With r²SCAN, we obtain for ZrTiMo2Si4 in Pmm2, orthorhombic (-2% uniaxial strain along [001]) a distance from molybdenum to the furthest atom in its first coordination sphere of 2.600 angstrom and a mean lateral strain ε_lat of 0.568 %.
With GGA-PBE, we obtain for ScIn2GaO6 in P-6m2, hexagonal a G_VRH of 64.30 GPa, an E_Hill of 170.0 GPa, an elastic tensor component C11 of 247.9 GPa, an elastic tensor component C12 of 144.8 GPa and an elastic tensor component C13 of 101.5 GPa.